First-principles data

With HSE06 on r²SCAN geometries, we obtain for an O vacancy with one H 2.1 Å away (charge 0; as H on metal; the missing O was bonded to 3 Ga; the metals nearest to the vacant site are Ga at 1.1 Å, Ga at 1.8 Å, Ga at 3.0 Å, Ga at 3.5 Å and Ga at 3.7 Å) in am-Ga2O3 (remark: not checked against measurements; a learned potential made the glass; this form is never the stable one in HSE06) a standard deviation of the full EPR spectrum due to In, Ga and H hyperfine splittings of 41.4 mT, a residual In, Ga and H hyperfine-induced ESR width without the dominant nucleus (SD of the full spectrum about its centre) of 7.4 mT and a PR_spin (fraction of cell, ≈180 atoms) of 0.035.
Calculations on a Zn atom (bonded to 4 O; 3.54 Å from the defect) at an O vacancy holding one H (charge +1; as H on metal; the missing O was bonded to 3 In and 1 Zn; nearest metals Zn at 1.9 Å, In at 2.1 Å, In at 2.2 Å, In at 2.8 Å and Zn at 3.0 Å) in amorphous In-Ga-Zn-O (In:Ga:Zn = 5:1:3) with r2SCAN (remark: such values missed their lab check; a learned potential made the glass) yield a ⁶⁷Zn C_Q of 27.8 MHz and an asymmetry parameter of the nuclear quadrupole interaction of 0.68.
Calculations on the aqueous cleavage of the Si-O bond of Si(OH)2F-OH by OH⁻ (3 further explicit waters, etchant at 1 mol/L, associative path) with ωB97M-V/C-PCM//B3LYP-D4 (remark: this method missed its lab check) yield a maximum Gibbs energy rise from the reactants or any minimum to a later transition state at 25 °C of 48.5 kJ/mol and a log10 of the Eyring rate constant per bond (s⁻¹) at 25 °C and 1 M etchant of 4.3.
Calculations on Rh(acac)(CO) + H2S → RhH(acac)(SH)(CO) (gas-phase oxidative addition) (acac: acetylacetonate) with transition-state theory with Eckart tunneling on ωB97M-V//ωB97X-D3(BJ) (remark: this method missed its lab check on rates; in ωB97M-V at 300 °C it's limited by collisions, so only an upper bound; overstated, as the saddle lies below the reactants; may be far slower at low pressure) yield a log10 of the high-pressure-limit rate constant (cm³ molecule⁻¹ s⁻¹) at 100 °C of -9.4, a log10 of the high-pressure-limit rate constant (cm³ molecule⁻¹ s⁻¹) at 200 °C of -9.3, a log10 of the high-pressure-limit rate constant (cm³ molecule⁻¹ s⁻¹) at 300 °C of -9.3 and a log10 of the high-pressure-limit rate constant (cm³ molecule⁻¹ s⁻¹) at 400 °C of -9.3.